Computed values

Task: estimate the r²SCAN+rVV10 result for a Si atom (in C5H15N2Si; bonded to 2 N and C, and to O of the surface) of the adsorbed product of the step O-H* + SiMe2(NMe2)2 → O-SiMe(NMe2)2* + CH4 on amorphous SiO2 bearing 4.1 OH groups per square nanometer (θ = 0.69 nm⁻²) (remark: one small patch, and a learned potential made the glass; the surface is metastable, as it has a lower form; the product may have lower forms).
Answer: smallest bonded Si–N distance 1.70 Å, d_max(Si–N) 1.76 Å, interatomic distance between bonded Si and C atoms 1.85 Å, Si–O(surf) bond length 1.64 Å and height relative to the topmost heavy atom of the surface before adsorption 0.7 Å

Q: What does r²SCAN+rVV10 give for a surface Si atom (bonded to 4 N; 0.6 Å below the adsorbate-free surface's top heavy atom) beside reacted WF6 (split into F4W (on N and Si) and 2 × F (on Si)) on clean β-Si3N4(0001) surface (θ = 0.67 nm⁻²) (remark: the surface is metastable, as it has a lower form; other products may be lower)?
A: The smallest bonded Si–N distance is 1.69 Å and the d_max(Si–N) is 1.91 Å.

Task: estimate the r²SCAN+rVV10 result for a Si atom (in C5H15N2Si; bonded to 2 N and C, and to 2 Mo of the surface) of reacted SiMe2(NMe2)2 (split into C5H15N2Si (on Mo) and CH3 (on Mo)) on uncovered (110) face of molybdenum (θ = 0.89 nm⁻²) (remark: other products may be lower).
Answer: smallest bonded Si–N distance 1.74 Å, d_max(Si–N) 1.86 Å, interatomic distance between bonded Si and C atoms 1.90 Å, d_min(Si_ads–Mo_surf) 2.65 Å, maximum Si–Mo bond distance to the substrate 2.73 Å and height relative to the topmost heavy atom of the surface before adsorption 2.5 Å